DFT results

Compound & System & Method & Remark & Core-level Ga 2p binding-energy shift (relative to its element's mean in the defect-free film) [eV] \\
\hline
amorphous InGaZnO₄ quenched at 3 K/ps & Ga atom (neighbours O at 1.80, 1.84 and 1.91 Å; H at 1.59 Å; nearest metal Ga at 3.02 Å; 1.59 Å from the defect) at an O vacancy holding one H (charge -1; as H on metal; the missing O was bonded to 2 Ga and 2 Zn; nearest metals Zn at 1.3 Å, Zn at 1.6 Å, Ga at 2.3 Å, In at 2.8 Å and Ga at 3.2 Å) & r2SCAN ΔSCF & not checked against measurements; a learned potential made the glass; it may ionize in a larger cell; metals trap two of the electrons, and in HSE06 such forms are almost never as stable as charge +1; without the cell's charged background, about 0.2 eV higher per unit of positive charge & -0.34 \\